First-principles data

AlInPSb (No. 160) (under biaxial strain of -2% in the (0001) plane) was studied in LDA, where its computed energy band gap equals 0.00 eV. Within HSE06@PBE, cesium lead bromide (No. 38) (under uniaxial strain of +1.2% in the [010] direction) is found to have a computed energy band gap of 2.34 eV. Co2PtNi9 (P4/mmm) was studied in GGA-PBE, where its mass per unit volume equals 10.26 g/cm3, its ⟨dNN⟩ equals 2.480 angstrom, its lattice parameter a equals 3.573 angstrom, its c lattice constant equals 10.66 angstrom and its mean Co-site bond distance (CN = 12) equals 2.496 angstrom. Within GGA-PBEsol, AgO₂Y (No. 194) is found to have a computed minimum direct energy gap of 2.855 eV. Within GGA-PBEsol, Ti3SeS2 (P-6m2) (-0.5% uniaxial strain along [0001]) (remark: doubtful) is found to have a mean density of states in a window of roughly ±0.2 eV centred on EF of 0.231 states/eV per atom. SSe₂TeZn₄ (No. 25) (under uniaxial strain of -2% in the [100] direction) was studied in MACE-MPA-0 (machine-learned potential), where its elastic strain energy equals 2.013 meV per atom and its stress along the uniaxial loading direction (positive for tension) equals -1.349 GPa. C₈Si₇Zr (No. 156) (fixed GeSi₇C₈ cell) was studied in GGA-PBE, where its ⟨dNN⟩ equals 1.881 angstrom and its mean Zr-site bond distance (CN = 4) equals 2.098 angstrom. HfNiSi₂ (No. 31) (under biaxial strain of +1.5% in the (001) plane) was studied in PET-OMat-S (machine-learned potential), where its atomic volume equals 14.4 Å³ per atom. Within revPBE, Zr3HfO8 (Pmm2) is found to have an electron effective mass m* of 0.81 m_e. When unstrained CsCl (Pm-3m) is measured, the electronic permittivity is 2.6 (square of refractive index). Within GGA-PBE, CsCl (Pm-3m) (-4.5% biaxial strain in the (110) plane) is found to have a lowest zone-center optical phonon frequency (negative if imaginary) of 63.49 cm⁻¹ and a mean electronic dielectric constant ε∞ of 2.848. Within GGA-PBE, VMnAlC (P-3m1) (P3m1 order with 0% unlike pairs) is found to have an atomic volume of 11.7 Å³ per atom. Within GGA-PBE, Ge₄SSe₃ (No. 8) (remark: doubtful: the k-points may have missed a band edge, or a crossing of bands) is found to have a direction-averaged hole mass mh (harmonic mean) of 2.583 m_e.